First-principles data

Formula & Symmetry & Method & Result \\
\hline
HfTa$_3$O$_8$ & #71 & GGA-PBE & D$_{calc}$ 9.625 g/cm^3; ⟨d$_{NN}$⟩ 2.037 Å; lattice parameter a 6.026 Å; b 6.915 Å; cell length c 7.033 Å; average of the 6 shortest interatomic distances from the Ta site 2.058 Å \\
rock-salt ScBi & Fm-3m & GGA-PBE & cell volume per atom 27.4 Å3/atom \\